Task: estimate the r²SCAN result for the (10-10) surface of BaIrF6 (R-3) (ending in F over half a plane of F and F).
Answer: outward relaxation of surface F atoms relative to the slab center -0.03 angstrom